Simulation summary

Formula  Method  Stretched Mo-O bond length in the TS geometry (bond breaking) [angstrom]  Magnitude of the imaginary vibrational wavenumber at the saddle point, slab kept rigid [cm^-1]  q$_{Bader}$(ads) at the TS [e]  Zero-point energy contribution to the forward activation barrier [eV]
MoO(OH)I$_{2}$(a) → MoOI$_{2}$(a) + OH(a) on the molybdenum (111) surface  rev-vdW-DF2  3.04  95  -1.92  -0.06